- Zr2V3Cr [R-3m], Ta substituting for V, 1 in 12: PET-OMAD-S (machine-learned potential) substitution energy 0.13 eV
- Pd2AuBi, (110) film, about 9 Å thick, with Cu for the outermost Au: HSE06 work function 4.54 eV
- monoclinic HgCu$_2$SiSSe$_3$ [No. 8], (010) face, 12.0 Å thick: HSE06 theoretical smallest direct gap 1.561 eV
- monoclinic BiGdO$_4$ [No. 14]: SevenNet-l3i5 (machine-learned potential) lowest optical phonon at the zone centre (negative if imaginary) 57.79 cm⁻¹
- LaBiTe [Pnma], (100) surface, 8.0 Å film: r2SCAN work function 4.55 eV
- monoclinic Ni$_8$PtCo$_4$ [No. 12], (100) face, 7.8 Å thick: EAM (force field) surface energy 2.29 J/m2
- Sr5Al5Sn [P-6m2], Hg substituting for Al (3-fold site), 1 in 20: r2SCAN density of states within about 0.4 eV of the Fermi level 0.371 states/eV per atom
- monoclinic AgMgF$_4$ [No. 14], neutral vacant Ag site, 24 atoms/cell: r2SCAN (remark: doubtful: the average over energy may be far from the value at the Fermi level itself, and can even change the other way) density of states within about 0.4 eV of the Fermi level 0.246 states/eV per atom